Simulation summary

Formula	Space group	Method	Remark	Result
RbKIn2PbSn	Imm2	HSE06	-	mixing enthalpy with respect to P4mm Rb$_2$In$_2$PbSn and P4mm K$_2$In$_2$PbSn 1.445 meV/atom
LiRhSe$_2$	#164	r2SCAN	-	harmonic average of the effective mass of holes over crystal directions 0.863 m₀
ZrPdIn	#194	HSE12s	-	D(E) averaged from about 0.2 eV below to about 0.2 eV above E$_F$ 0.488 states/eV per atom
Ta2Ti3Mn	R-3m	PBEsol	without LO-TO splitting	highest phonon wavenumber at q = 0 (without LO–TO splitting) 373 cm-1